DFT results

compound; space group; case; theory; remark; result
Ca3Ag8Ga; Cm; neutral Ag vacancy (site 2 of 4), 36-site supercell, all Δμ = 0 relative to the elemental phases; HSE06; doubtful: it includes the strain energy of another functional's geometry; ΔEf 0.92 eV
La3Pd2CuAl3; P31m; -; optB88-vdW; -; density of electronic states g(E) within roughly 0.4 eV on either side of the Fermi level 0.544 states/eV per atom
La2ZnCrO6; R-3; (11-20) surface, 5.5 Å film; HSE06; -; EA 2.84 eV
(010) Y2Zr2O7 surface; C2/m; slab thickness = 4.7 Å; r²SCAN+D3(BJ)-ATM; -; EA 1.52 eV
MgZnIn4Si2N8; Amm2; -; PBEsol; -; electron effective mass m* 0.16 m₀
Co3Ni; P-6m2; -; HSE06; doubtful: the run may have ended in a false, metastable or unconverged electronic or spin state; "density of electronic states g(E) within roughly 0.4 eV on either side of the Fermi level 0.370 states/eV per atom; electron spin polarization in an energy window around EF -50.24 %; largest local spin magnetic moment μ_spin 2.007 μ_B"
CaIr2B2; -; (010) thin film, about 9 Å thick, with magnesium in place of the outermost calcium; PBEsol; -; calculated electronic band gap 0.00 eV
(100) SrPtCuAs2 surface; P4/nmm; slab thickness = 4.3 Å; N12; -; work function Φ 3.28 eV
(10-10) YCuPb surface; P6_3mc; slab thickness = 3.9 Å; HSE06; doubtful: it includes the strain energy of another functional's geometry; surface energy γ 1.17 J/m²
ScB4; P4/mbm; (100) surface, 3.5 Å film; HSE06; doubtful: it includes the strain energy of another functional's geometry; surface energy γ 2.05 J/m²
(001) Au2Cu surface; I4/mmm; slab thickness = 17.2 Å; TASK; doubtful; density of electronic states g(E) within roughly 0.2 eV on either side of the Fermi level 0.231 states/eV per atom
(11-20) Cs5CuBi2 surface; R-3m; slab thickness = 12.9 Å; HSE06; -; surface energy γ 0.19 J/m²
Ta2NbGa2; P4/mbm; substitutional Hf on the Ta site, site fraction 1/12; r2SCAN; -; density of electronic states g(E) within roughly 0.4 eV on either side of the Fermi level 0.374 states/eV per atom
AlInGa2As4; P-42m; -; PET-MAD-S 1.6 (machine-learned potential); -; cell volume per atom 24.2 A^3/atom
ZrTi3C2S2; P3m1; (11-20) surface, 8.1 Å film; HSE06; doubtful: it includes the strain energy of another functional's geometry; surface energy γ 2.36 J/m²
(010) Sr2GdO4 surface; Pbam; slab thickness = 15.1 Å; HSE06; doubtful; calculated electronic band gap 0.49 eV
BiSb2GaSe6; Cm; -; HSE06; -; calculated smallest direct gap 1.072 eV
V4Rh; C2/m; (001) surface, 13.1 Å film; PBEsol; -; surface energy γ 3.13 J/m²
Ca2Rh3P; R-3m; neutral antisite Ca on the Rh sublattice, 24-site supercell, all Δμ = 0 relative to the elemental phases; PET-MAD-S 1.6 (machine-learned potential); -; ΔEf 2.02 eV
KNa2VO4; I-42m; substitutional Cs on the Na site, site fraction 1/8; HSE06; -; "calculated widest DOS gap near the Fermi level EF 5.549 eV; calculated electronic gap between occupied and empty levels 5.549 eV"
(111) Cr2Pt6B surface; Fm-3m; slab thickness = 4.6 Å; r2SCAN; -; electron spin polarization in an energy window around EF 60.58 %
Pb3O4; Pbam; substitutional Bi on the Pb site (site 1 of 2), site fraction 1/12; PBEsol; doubtful: the moment doesn't fit the electron count, so bands are partly filled on this k-mesh; "total magnetic moment per cell 0.778 μ_B; largest local spin magnetic moment μ_spin 0.123 μ_B"
ordered ZnS0.125Se0.875; P1; neutral Se vacancy (site 1 of 5), 32-site supercell, all Δμ = 0 relative to the elemental phases; HSE06; doubtful: it includes the strain energy of another functional's geometry; ΔEf 3.71 eV
Pt2Si; I4/mmm; substitutional Co on the Pt site, site fraction 1/16; MS0; doubtful: the cell's symmetry or starting geometry may have kept it from a lower structure; ΔE_sub 0.64 eV
Ta2Nb3VN6; P-6m2; substitutional Sn on the Nb site (site 2 of 2), site fraction 1/12; HSE06; -; ΔE_sub 6.19 eV
ScInCr2O8; P-3m1; -; PBEsol; doubtful: two programs disagree under PBEsol; ΔHf -2.09 eV/atom
InGa4NAs4; Cm; neutral As vacancy (site 4 of 4), 30 atoms/cell; PBEsol; doubtful: the moment doesn't fit the electron count, so bands are partly filled on this k-mesh; calculated electronic gap between occupied and empty levels 0.000 eV
Ti5Ga2C3; R-3m; -; vdW-DF2; -; density of electronic states g(E) within roughly 0.4 eV on either side of the Fermi level 0.365 states/eV per atom
HfNiGe; F-43m; neutral Ni vacancy, 24-atom cell; DD-r²SCANH; -; "calculated widest DOS gap near the Fermi level EF 0.374 eV; calculated electronic gap between occupied and empty levels 0.374 eV"
GaBNP; -; sheet; r²SCAN+D3(BJ); -; "calculated widest DOS gap near the Fermi level EF 1.654 eV; calculated electronic gap between occupied and empty levels 1.654 eV"
ordered Mo0.25W0.75Te2; Imm2; substitutional Bi on the Te site (site 2 of 4), x_Bi = 12.5%; rev-vdW-DF2; -; calculated electronic gap between occupied and empty levels 0.000 eV
Zr3S; P1; neutral S self-interstitial, 32 atoms/cell; LDA; -; density of electronic states g(E) within roughly 0.4 eV on either side of the Fermi level 0.796 states/eV per atom